Calculated properties

## Na₃La₉O₃(BO₃)₈ (P6̄2m)
r2SCAN+U, at the ground state's structure results
estimated depth of Ce³⁺'s 5d level below the conduction band: 0.34 eV